Compound & Symmetry & Case & Method & Remark & Result \\
\hline
Ge & Fd-3m & ordered alloy with Sn on 1 of 8 Ge sites, neutral Ge7Sn cell of symmetry P-43m, in tension along [111], other stresses relaxed & r2SCAN meta-GGA & - & σ$_{true}$ (tension, ε = 1%) 1.35 GPa; σ$_{true}$ (tension, ε = 2.5%) 3.19 GPa; σ$_{true}$ (tension, ε = 5%) 5.99 GPa; σ$_{true}$ (tension, ε = 7.5%) 8.41 GPa; σ$_{true}$ (tension, ε = 10%) 10.3 GPa; σ$_{true}$ (tension, ε = 12.5%) 11.9 GPa \\
the reaction CCHC* → CHC* + C* on Rh(111) precovered with 4.0 CO per nm² & - & 1.01 nm² cell & RPBE//rev-vdW-DF2 & not checked against measurements & reaction energy at infinite separation of the adsorbed species 0.36 eV \\
Ti(NMe2)4 adsorbed on amorphous Si3N4 with 4.3 NH2 and 4.3 NH per nm² & - & coverage 0.86 per nm², intact & r²SCAN+rVV10 & not checked against measurements; partly dissociated, with a bond stretched by over 18%; one small patch, and a learned potential made the glass; the surface is metastable, as it has a lower form; a bond of the surface opens & adsorption energy (negative if bound) -1.29 eV \\
monoclinic ZrO$_2$ & - & vacancy on the O sublattice, charge -1, spin 1/2, on the O site with 4 Zr at a mean 2.21 Å, about C1 symmetry, nucleus: Zr with 6 O at 2.07 to 2.26 Å, 3.43 Å from the atom with the most spin & PBEsol on HSE06 geometries & hardly checked against measurements for such a metal; much of the isotropic part may be the PAW potential's error; the isotropic part is numerically unsure by about 3 MHz; the orbital term is left out, and may be large; the isotropic part lacks core polarization & isotropic component of the ⁹¹Zr hyperfine tensor -10.7 MHz \\
OH-terminated 4H-SiC(0001) (one OH per surface Si) with 3.1 OH/nm² replaced by Cl & - & reaction OH(surface) + HCl(g) → Cl(surface) + H2O(g), 0.98 nm² surface cell & RPA@PBEsol//r²SCAN+rVV10 & r2SCAN+rVV10 missed its lab check on metals; on the hexagonally stacked one of this polytype's two terraces; the starting surface has a lower form & average reaction energy from zero to this coverage 0.39 eV \\
amorphous GaZnO_x (Ga/Zn = 1/1) & - & Zn atom (neighbours O at 1.91, 1.91 and 1.93 Å; nearest metal Zn at 2.91 Å; 2.23 Å from the defect) at an O vacancy (charge +1; the missing O was bonded to 2 Ga and 1 Zn; nearest metals Ga at 1.8 Å, Zn at 2.2 Å, Ga at 2.9 Å, Zn at 2.9 Å and Ga at 3.2 Å) & LAK on r²SCAN geometries & a learned potential made the glass; this form is never the stable one in HSE06 & integrated s spin density within the atom's PAW sphere 0.005 electrons; p-projected spin density integrated over the atomic PAW sphere 0.011 electrons; d-orbital spin population in the atom's PAW sphere 0.014 electrons \\
ZnTe & F-43m & interstitial Mo & r²SCAN+rVV10 & the spin is unsure; a lower state may be missing & no. of unpaired e⁻ (charge +3) 3; no. of unpaired e⁻ (charge +1) 1; no. of unpaired e⁻ (charge 0) 0.0; local magnetic moment on the Mo atom in charge state +3, within its PAW sphere 2.45 μB; local magnetic moment on the Mo atom in charge state +1, within its PAW sphere 0.82 μB \\
otherwise H-terminated GaN(0001) & - & reaction NH3(g) + CH3* → NH2* + CH4(g) (exchange with a surface group; the molecule's H atom bonds to the surface group's C atom, and the rest of the molecule stays on the surface) at a surface In atom next to Ga, fractional H surface coverage 0.75, Ga-H at a neighbouring site, slab supercell with 1.05 nm² surface area per side & transition-state theory on r²SCAN+rVV10 & not checked against measurements & common logarithm of the barrier-crossing frequency per free site, in s⁻¹, from the gas at 1 Torr and 700 °C 4.1; common logarithm of the barrier-crossing frequency per free site, in s⁻¹, from the gas at 1 Torr and 900 °C 3.8; common logarithm of the barrier-crossing frequency per free site, in s⁻¹, from the gas at 1 Torr and 1100 °C 3.5; log10 of the rate constant in s⁻¹ from the adsorbed state at 700 °C 6.1; log10 of the rate constant in s⁻¹ from the adsorbed state at 900 °C 7.2; log10 of the rate constant in s⁻¹ from the adsorbed state at 1100 °C 8.1 \\
amorphous InGaZnO$_4$ with a low mass density of 4.75 g cm⁻³ & - & O atom (bonded to 2 In, 1 Ga and 1 Zn; 3.43 Å from the defect) at an O vacancy holding one H (charge -1; as H on metal; the missing O was bonded to 3 In; nearest metals In at 1.6 Å, In at 1.9 Å, In at 2.1 Å, Zn at 3.0 Å and Zn at 3.3 Å) & r2SCAN meta-GGA & not checked against measurements; a learned potential made the glass; it may ionize in a larger cell; metals trap two of the electrons, and in HSE06 such forms are almost never as stable as charge +1; without the cell's charged background, about 0.2 eV higher per unit of positive charge; with the core hole its sign may differ & initial-state O 1s binding energy relative to the average for oxygen in the defect-free film 0.41 eV; initial-state ΔBE(O 1s) vs. the same atom without the defect -0.06 eV \\
C & Fd-3m & As on C's site next to N on C's site, in its lowest form at each charge & r2SCAN meta-GGA & - & transition level ε(+/0) measured from the VBM 2.45 eV; pressure coefficient of the (+1/0) transition level relative to the valence band maximum 0 meV/GPa; rate of change with pressure of E$_C$ − E$_T$ for the (+1/0) level 5 meV/GPa \\
unsupported 8-cation-layer (001) slab cleaved from ferroelectric o-Hf$_{0.5}$Zr$_{0.5}$O$_2$ (Pca21) & - & after uptake of 2 H$_2$O on each of the two surfaces of a 26 Å² cell, polar axis [001], Hf and Zr occupying alternate planes, face polarity assigned from the original cut & r²SCAN+rVV10 & not checked against measurements; the film left that phase as it relaxed, and what it became depends on the search & ⟨d$_M$–O⟩ for μ_3-O at the positive polar surface 2.09 angstrom; average Bader charge of 3-fold coordinated O on the positive polar surface -1.30 e; d$_{avg}$(OH–cation) for 2-fold coordination at the positive polar surface 2.19 angstrom; mean q$_{Bader}$ of OH bound to 2 cations (P+ surface) -0.70 e \\
BAs & F$\bar{4}$3m & (111) coherent twin boundary, rotational twin, out-of-plane strain of −3%, with the work done against the resulting stress, held constant, included, one boundary per 35 Å & r2SCAN meta-GGA & not checked against measurements; a shift away from the gap comes only from the repetition & calculated band gap reduction -0.030 eV; ΔE$_{VBM}$ (E$_{VBM}$ minus that of the perfect crystal) -0.013 eV; conduction band offset relative to the perfect crystal (positive upward) 0.017 eV \\
CH$_3$CH$_2$I* → CH$_2$CH$_2$I* + H* on Ru(0001) already carrying 5.9 × 10¹⁴ CH$_3$/cm² & - & surface cell area 1.02 nm² & RPBE//rev-vdW-DF2 & the saddle is mainly another motion than the bond's breaking; the clean surface's value is doubtful; further bonds break past the saddle; the top lies below the separated reactants or products & change in transition-state energy from the clean surface, with both energies relative to the gas 0.60 eV \\
Ba$_2$NiSi$_3$ (barium nickel silicide) & P$\bar{6}$2m & relaxed using the r2SCAN functional & r²SCAN + Boltzmann transport with a constant relaxation time & this method missed its lab check on Hall coefficients for a constant mean free path; the mean Hall coefficient's sign depends on the scattering that is assumed; so anisotropic that a polycrystal's value can lie far from the mean & ordinary Hall coefficient for B ∥ a and ω$_{cτ}$ ≪ 1 at 295 K (R$_H$ < 0 for electrons) 3.93 ×10⁻¹⁰ m³/C; weak-field ordinary Hall constant at 295 K for a c-axis field (positive if hole-like) 29.3 ×10⁻¹⁰ m³/C; ordinary Hall coefficient R$_0$ in the weak-field limit at 295 K, averaged over directions (negative for electron-like carriers) 12.4 ×10⁻¹⁰ m³/C \\
S substituting for W in free-standing monolayer 2H-WS$_2$ & - & - & rev-vdW-DF2 & such values missed their lab check & transition level ε(+/0) measured from the VBM -0.06 eV; transition level ε(+/0) measured down from the CBM 1.92 eV; vacuum-aligned ε(+1/0) -5.99 eV; transition level ε(0/-) measured from the VBM 1.41 eV; transition level ε(0/-) measured down from the CBM 0.46 eV; vacuum-aligned ε(0/-1) -4.52 eV \\
one Sb-for-Al substitution 5.3 Å deep in Al$_3$Ta(110) with Al termination & - & - & RPBE on rescaled rev-vdW-DF2 geometries & the same calculation in rev-vdW-DF2 missed its lab check on pure metals & substitution energy of Sb for Al (Sb referenced to gas-phase SbH$_3$ minus 3/2 H$_2$, Al to solid Al) 0.50 eV \\
2×1 Si(001) surface (clean except at the reaction site) & - & band of the bend of SiH bonded to Ge and two Si (mixed with the motion of the slab's own bonds; the lower in wavenumber of 2 such; one mode per cell) at the reacting site after the step SiH2* → SiH* + H* (bridging neighbouring atoms of two dimers in one row (Si and Ge)), cell area 2.4 nm² & rev-vdW-DF2 & the product may have lower forms & harm. freq. 449 cm^-1 \\
vapor-phase Fe(CO)$_2$ splitting into neutral Fe(CO) and CO fragments & - & - & r²SCAN-D4//ωB97X-D3(BJ) & not checked against measurements; a ground state's spin is unsure & dissociation energy at 0 K 1.54 eV \\
Sr$_2$ZrO$_4$ member of the Ruddlesden-Popper homologous series & - & P42/ncm phase, (001) film, biaxial strain of +2% & HSE06 on r²SCAN+rVV10 geometries & not checked against measurements & calculated bandgap energy 4.8 eV \\
α-Al2O3 & R-3c & vacancy of Al next to a vacancy of O, charge -1, atom: Al with 5 O at 1.74 to 2.04 Å, 2.1 Å from the defect & PBEsol ΔSCF on r²SCAN geometries & such values missed their lab check, which had only other elements & E$_B$(Al 2p) − E$_B$(Al 2p, perfect crystal) -0.14 eV \\
removal of one chlorine atom from an isolated MoCl$_3$ molecule to leave MoCl$_2$ & - & - & r²SCAN-D4//ωB97X-D3(BJ) & not checked against measurements & dissociation energy at 0 K 4.05 eV \\
reactant complex of the gas-phase oxidative addition RhCp + NH3 → RhH(NH2)Cp & - & on the triplet surface & ωB97M-V//ωB97X-D3(BJ) & not checked against measurements & H − H(separated reactants) at 298 K -99.8 kJ mol⁻¹ \\
amorphous In2O3 & - & In atom (bonded to 6 O at 2.09 to 2.24 Å), defect-free, quenched sample 1 & r2SCAN meta-GGA & such values missed their lab check, which had only other elements; a learned potential made the glass & ¹¹⁵In NQCC (C_Q) -93 MHz; η$_Q$ 0.68 \\
isolated neutral Cu–In diatomic system & - & lowest-lying state found, measured from the free-atom dissociation limit & scalar-relativistic MP2 & not checked against measurements & pair interaction energy at an interatomic distance of 1.6 Å 8.950 eV; pair interaction energy at an interatomic distance of 1.8 Å 2.199 eV; pair interaction energy at an interatomic distance of 2 Å -0.631 eV; pair interaction energy at an interatomic distance of 2.2 Å -1.732 eV \\
clean Co(0001) & - & reaction Ru(tmm)(CO)3 → Ru(tmm)(CO)2* + CO* (Ru(tmm)(CO)3 = tricarbonyl(trimethylenemethane)ruthenium) at a full inhibitor layer of acetylacetone (enol) (bound by Hacac → C5H7O2* + ½ H2; 2.7 per nm²), 1.47 nm² supercell & rev-vdW-DF2//r²SCAN+rVV10 & not checked against measurements; from a constrained structure, not a true saddle; the inhibitors move aside, over an unknown barrier & TS energy relative to separated reactants 1.48 eV; transition-state energy relative to the adsorbed state 1.92 eV; E$_{TS}$(inhibited) − E$_{TS}$(uninhibited), each at its best site 3.89 eV \\
amorphous AlN & - & reaction Al-N + NH3 → Al-NH2 + H-N of one molecule with one Al-N bond, mean over 3 typical bonds & r²SCAN+rVV10 & this method missed its lab check on reaction energies; a learned potential made the glass; the search is unsure in glasses with a metal; many such bonds gave no path; at some sites the attacked bond doesn't fully break; at some sites it includes a lasting rearrangement of the glass & overall reaction energy from the free gas molecule and guest-free glass to the product (negative if downhill) 2.24 eV \\
WCl$_4$⁻ formation by gas-phase elimination of atomic O from WOCl$_4$⁻ & - & - & ωB97M-V//ωB97X-D3(BJ) & not checked against measurements; unsure, as CCSD(T) disagrees & ΔE of dissociation at 0 K 7.37 eV \\
amorphous In-Ga-Zn oxide (In:Ga:Zn = 1:1:2) & - & Zn atom (neighbours O at 1.99, 2.03, 2.05 and 2.07 Å; H at 1.71 Å; nearest metal Zn at 2.91 Å; 1.71 Å from the defect) at interstitial H (charge 0; as H on metal; nearest metals Zn at 1.7 Å, Zn at 1.7 Å, Ga at 2.7 Å, Zn at 3.1 Å and In at 3.2 Å) & LAK on r²SCAN geometries & a learned potential made the glass; the structure isn't a minimum in HSE06; the isotropic part lacks core polarization; this form is never the stable one in HSE06 & isotropic part of the ⁶⁷Zn hyperfine interaction -28.8 MHz; smallest-magnitude principal value of the ⁶⁷Zn hyperfine tensor -16.0 MHz; ⁶⁷Zn hyperfine coupling A$_{yy}$ (intermediate-magnitude principal value) -25.7 MHz; largest-magnitude principal component of the zinc-67 hyperfine interaction -44.6 MHz \\
3R-Ta$_2$CS$_2$ & - & relaxed using the r2SCAN functional & r²SCAN+SOC & without dispersion, so weakly bound layers or chains may lie too far apart & v$_F$ (Fermi-surface average) 6.54 ×10⁵ m/s \\
gaseous SnH2F2 & - & name: difluorodihydridotin & ωB97M-V//ωB97X-D3(BJ) & not checked against measurements & IP_vert 12.57 eV; adiabatic ionization energy (AIE) 11.75 eV; adiabatic electron affinity E$_{ea}$ 0.89 eV; vertical photodetachment energy of the anion 2.78 eV \\
OH-terminated disordered RuO$_2$ layer on Ru(0001) at 3.8 OH/nm², modelling native ruthenium oxide & - & reaction O-[C3H9Si]* + Ru(EtCp)2 → O-Ru(EtCp)* + [C3H9Si]EtCp (Ru(EtCp)2 = bis(ethylcyclopentadienyl)ruthenium) at a full inhibitor layer of (dimethylamino)trimethylsilane (bound by SiMe3(NMe2) + H* → SiC3H9* + C2H7N; 2.5 per nm²), less one molecule per cell,, 1.57 nm² slab cell, gas phase at 10 Pa & transition-state theory on rev-vdW-DF2//r²SCAN+rVV10 & not checked against measurements; a structure isn't fully relaxed; from a constrained structure, not a true saddle; its electronic state is in doubt; one patch of a glass that a learned potential made; other bonds change too; with estimated vibrations & base-10 logarithm of the unimolecular rate constant from the adsorbed state in s⁻¹ at 250 °C -22.0 \\
CH$_3$C(CH$_2$)CH$_3$ on W(110) & - & - & rev-vdW-DF2 & this method missed its lab check & adsorption energy E$_{ads}$ (negative = bound) -1.70 eV; formation energy relative to CH$_4$(g) and H$_2$(g) 1.59 eV \\